Calculated properties

Crystal, Functional, Remark, Activation barrier from the separately adsorbed reactants [eV]
reaction RuCl₄* + H* → RuCl₃* + HCl* on the Ru(0001) surface, RPBE//rev-vdW-DF2, "probably too high; only an estimate, as no saddle converged; the top lies below the separated reactants or products", 1.60
reaction MoF₆* + Al* → MoF₅* + AlF* on the Mo(110) surface, RPBE//rev-vdW-DF2, "an adsorbed state has a lower form, perhaps behind a barrier; the barrier may be too low, as DFT didn't follow the whole path", 0.09